Computed values

An ordered alloy formed by replacing 1 out of every 2 Al atoms with Sc in aluminium nitride [P63mc, #186] (wurtzite structure, neutral AlScN2 cell of symmetry P3m1, Sc fills whole (0001) planes, in tension along [0001], other stresses relaxed) was studied in DFT-r2SCAN, where its transverse strain ε⊥ orthogonal to [2-1-10] and the load under an applied tensile strain of 1% equals -0.3 %, its transverse strain ε⊥ orthogonal to [2-1-10] and the load under an applied tensile strain of 2.5% equals -0.8 %, its transverse strain ε⊥ orthogonal to [2-1-10] and the load under an applied tensile strain of 5% equals -1.5 %, its transverse strain ε⊥ orthogonal to [2-1-10] and the load under an applied tensile strain of 7.5% equals -2.0 %, its transverse strain ε⊥ orthogonal to [2-1-10] and the load under an applied tensile strain of 10% equals -2.5 % and its transverse strain ε⊥ orthogonal to [2-1-10] and the load under an applied tensile strain of 12.5% equals -2.9 %.

Within DFT-r2SCAN, LiNbO3 [R3c] (LiNbO3-type structure, in tension along [10-11], other stresses relaxed) (remark: the structure may change to another form before the highest stress; past the first instability in r2SCAN) is found to have a transverse strain along [-12-10] at 10% tensile strain of -0.9 %, a transverse strain along [-12-10] at 11.2% tensile strain of -1.0 %, a transverse strain along [-12-10] at 12.5% tensile strain of -1.0 %, a transverse strain along [-12-10] at 15% tensile strain of -1.1 %, a transverse strain along [-12-10] at 17.5% tensile strain of -1.1 % and a transverse strain along [-12-10] at 20% tensile strain of -1.0 %.

moly disilicide [I4/mmm, #139] (C11b structure, under a constant hydrostatic pressure of 8 GPa, in tension along [001], other stresses relaxed, stress and strain counted from the hydrostatic state) was studied in DFT-r2SCAN (remark: past the first instability in r2SCAN), where its transverse strain along [100] at 12.5% tensile strain equals -2.3 %, its transverse strain along [100] at 15% tensile strain equals -2.7 %, its transverse strain along [100] at 17.5% tensile strain equals -3.0 %, its transverse strain along [100] at 20% tensile strain equals -3.4 %, its transverse strain along [100] at 22.5% tensile strain equals -3.7 % and its transverse strain along [100] at 25% tensile strain equals -4.2 %.

An ordered alloy formed by replacing 1 out of every 8 Ga atoms with C in gallium monoarsenide [F-43m, #216] (neutral Ga7CAs8 cell of symmetry F-43m, in tension along [111], other stresses relaxed) was studied in DFT-r2SCAN (remark: the structure may change to another form before the highest stress; run without spin, though a magnetic state lies lower at the highest stress), where its transverse strain ε⊥ orthogonal to [1-10] and the load under an applied tensile strain of 22.5% equals -1.8 %.

Within DFT-r2SCAN, carborundum [P63mc, #186] (4H polytype, in compression along [2-1-10], other stresses relaxed) (remark: past the first instability in r2SCAN) is found to have a transverse strain ε_[0001] under an applied compressive strain of 18% of 1.0 %, a transverse strain ε_[0001] under an applied compressive strain of 20% of 1.8 %, a transverse strain ε_[0001] under an applied compressive strain of 21% of 2.3 % and a transverse strain ε_[0001] under an applied compressive strain of 22% of 3.5 %.

Within DFT-r2SCAN, an ordered alloy with Si on 1 of 2 Ge sites in Ge [Fd-3m] (neutral GeSi cell of symmetry F-43m, in tension along [111], other stresses relaxed) is found to have a transverse strain ε⊥ orthogonal to [1-10] and the load under an applied tensile strain of 15% of -1.2 %, a transverse strain ε⊥ orthogonal to [1-10] and the load under an applied tensile strain of 17.5% of -1.3 %, a transverse strain ε⊥ orthogonal to [1-10] and the load under an applied tensile strain of 20% of -1.4 % and a transverse strain ε⊥ orthogonal to [1-10] and the load under an applied tensile strain of 22.5% of -1.3 %.

Mo [Im-3m] (under a constant hydrostatic tension of 2 GPa, in tension along [111], other stresses relaxed, stress and strain counted from the hydrostatic state) was studied in DFT-r2SCAN, where its transverse strain along [1-10] at 1% tensile strain equals -0.3 %, its transverse strain along [1-10] at 2.5% tensile strain equals -0.8 %, its transverse strain along [1-10] at 5% tensile strain equals -1.6 %, its transverse strain along [1-10] at 7.5% tensile strain equals -2.3 %, its transverse strain along [1-10] at 10% tensile strain equals -3.0 % and its transverse strain along [1-10] at 12.5% tensile strain equals -3.6 %.

Within DFT-r2SCAN, tantalum(III) nitride [P-6m2, #187] (WC-type structure, in tension along [10-10], other stresses relaxed) is found to have a transverse strain along [-12-10] at 15% tensile strain of -2.5 %, a transverse strain along [-12-10] at 17.5% tensile strain of -2.7 %, a transverse strain along [-12-10] at 20% tensile strain of -2.9 % and a transverse strain along [-12-10] at 22.5% tensile strain of -3.1 %.

Within DFT-r2SCAN, elemental ruthenium [P63/mmc, #194] (in compression along [10-10], other stresses relaxed) (remark: past the first instability in r2SCAN) is found to have a lateral strain normal to both the load axis and [-12-10] at 11% axial compression of 1.6 %, a lateral strain normal to both the load axis and [-12-10] at 12% axial compression of 1.4 %, a lateral strain normal to both the load axis and [-12-10] at 12.2% axial compression of 1.3 %, a lateral strain normal to both the load axis and [-12-10] at 12.5% axial compression of 1.1 % and a lateral strain normal to both the load axis and [-12-10] at 12.8% axial compression of 1.0 %.

Within DFT-r2SCAN, gallium mononitride [P63mc, #186] (wurtzite structure, in tension along [10-11], other stresses relaxed) is found to have a transverse strain along [-12-10] at 15% tensile strain of -1.7 %, a transverse strain along [-12-10] at 17.5% tensile strain of -1.7 % and a transverse strain along [-12-10] at 18.8% tensile strain of -1.6 %.

Within DFT-r2SCAN, Si [Fd-3m] (in compression along [110], other stresses relaxed) is found to have a lateral strain normal to both the load axis and [001] at 0.8% axial compression of 0.0 %, a lateral strain normal to both the load axis and [001] at 2% axial compression of 0.1 %, a lateral strain normal to both the load axis and [001] at 4% axial compression of 0.3 %, a lateral strain normal to both the load axis and [001] at 6% axial compression of 0.5 %, a lateral strain normal to both the load axis and [001] at 8% axial compression of 0.6 % and a lateral strain normal to both the load axis and [001] at 10% axial compression of 0.9 %.

Within DFT-r2SCAN, wolfram [Im-3m, #229] (in tension along [211], other stresses relaxed) is found to have a transverse strain ε⊥ orthogonal to [01-1] and the load under an applied tensile strain of 1% of -0.3 %, a transverse strain ε⊥ orthogonal to [01-1] and the load under an applied tensile strain of 2.5% of -0.7 %, a transverse strain ε⊥ orthogonal to [01-1] and the load under an applied tensile strain of 5% of -1.3 %, a transverse strain ε⊥ orthogonal to [01-1] and the load under an applied tensile strain of 7.5% of -1.7 %, a transverse strain ε⊥ orthogonal to [01-1] and the load under an applied tensile strain of 10% of -2.1 % and a transverse strain ε⊥ orthogonal to [01-1] and the load under an applied tensile strain of 12.5% of -2.4 %.